| formula | symmetry | method | mean atomic volume [Å³/atom] |
|---|---|---|---|
| cubic Na$_{4}$BrF$_{3}$ | Pm-3m, no. 221 | GGA-PBE | 18 |
| orthorhombic GaBNP | Pmn2$_{1}$, no. 31 | GGA-PBEsol | 12 |
| TaP | I41md | PET-OMAD-S (machine-learned potential) | 15 |
| ilmenite-type ZnSnO$_{3}$ | R-3, no. 148 | MACE-MPA-0 (machine-learned potential) | 12 |